Simulation summary

| crystal | space group | method | result |
|---|---|---|---|
| ZnBa2AsP | Pmmn, no. 59 | r2SCAN+rVV10 shifted to the HSE06 gap | long-wavelength index of refraction 3.04; electronic contribution to the dielectric constant 9.23; real refractive index (589 nm) 3.57; birefringence Δn at long wavelengths 0.380; birefringence value (Δn) at λ = 589 nm 0.349; E_onset (direct absorption, α = 1/μm) 1.11 eV |
| C5H7AgO2 | P21/c, no. 14 | r2SCAN+rVV10 | band gap pressure coefficient -68.3 meV/GPa; calculated bandgap volume deformation potential α_V 1.30 eV; calculated direct-gap volume deformation potential a_V 1.04 eV; bulk modulus (K) 19.1 GPa |
| Fe3NbV2P6O24 | R3, no. 146 | HSE06 | magnitude of the largest Fe magnetic moment within atomic spheres 4.05 μ_B; magnitude of the largest V magnetic moment within atomic spheres 2.27 μ_B |
| Ra3SrBi2O9 | P-3m1 | r2SCAN | E_above_hull 0.0 meV/atom; cohesive energy (E_coh) 4.56 eV/atom; mass density 8.60 g/cm^3; spin-orbit-corrected formation energy per atom -2.077 eV/atom |
| In3CoTi4 | P4/mmm, no. 123 | r2SCAN | V_zz at the Co nucleus -1.82 ×10²¹ V/m²; η_Q(Co) 0.64; Co quadrupolar coupling magnitude 18.5 MHz; highest NQR transition frequency for Co 3.79 MHz |
| Sr2CoP2O8 | P21/c, no. 14 | r2SCAN+U | E_above_hull 0.0 meV/atom; mass density 4.00 g/cm^3 |
| GaNb4Sb2 | I4/mcm, no. 140 | r2SCAN | V_zz at the Nb nucleus 5.26 ×10²¹ V/m²; η_Q(Nb) 0.81; Nb quadrupolar coupling magnitude 40.7 MHz; highest NQR transition frequency for Nb 6.41 MHz; V_zz at the Ga nucleus 5.00 ×10²¹ V/m²; η_Q(Ga) 0.00 |
| Mg6MnCrO8 | P4/mmm | r2SCAN+U | V_zz at the Mn nucleus 0.95 ×10²¹ V/m²; η_Q(Mn) 0.00; Mn quadrupolar coupling magnitude 7.57 MHz; highest NQR transition frequency for Mn 2.27 MHz; V_zz at the Cr nucleus 4.80 ×10²¹ V/m²; η_Q(Cr) 0.00 |
| TaSrBa2O6 | C2/m, no. 12 | r2SCAN | normalized volume derivative of the magnetic moment, (V/M)(dM/dV) 0.26; bulk modulus (K) 102 GPa |
| ZnMgTe2 | Pna21, no. 33 | r2SCAN+rVV10 shifted to the HSE06 gap | refractive index n_a at 589 nm 2.67; refractive index along the b axis at 589 nm 2.67; index of refraction for c-polarized light (589 nm) 2.69 |
| In2Cu2PtIrTi2 | P-4m2, no. 115 | r2SCAN | In quadrupolar coupling magnitude 27.1 MHz; highest NQR transition frequency for In 4.18 MHz |
| Ag2K3CsAs2 | Pm, no. 6 | HSE06 | calculated min. direct gap 1.68 eV; calculated E_g (with SOC) 1.63 eV |
| FeMnBaAs2 | I-4m2, no. 119 | r2SCAN | average Bader volume of Ba 27.0 Å^3; average Bader volume of Mn 13.4 Å^3; average Bader volume of Fe 14.1 Å^3; average Bader volume of As 28.6 Å^3 |
| AuYCaSi3 | Fmmm, no. 69 | r2SCAN | interband ε_2 at 3 eV 14; interband ε_2 at 5 eV 7.6 |
| Ru4WSc3 | R-3m, no. 166 | r2SCAN | intraband plasma frequency 4.76 eV; root mean square (RMS) electron velocity on the Fermi surface 7.46 ×10⁵ m/s; bulk resistivity × electron mean free path 16.7 ×10⁻¹⁶ Ω m²; smallest principal plasma frequency 4.72 eV; maximum Drude plasma frequency 4.85 eV; ρλ product along the best axis 16.6 ×10⁻¹⁶ Ω m² |
| Sr3TeSe2 | Immm, no. 71 | r2SCAN+rVV10 | average electron effective mass 0.39 m₀ |